Calculations on N2H4 adsorbed on bare cubic TaN(100), distorted (coverage 0.65 per nm², intact) with rev-vdW-DF2 (remark: the thin slab distorts; the surface is metastable, as it has a lower form) yield a shortest N_ads–Ta_surf bond distance of 2.35 Å.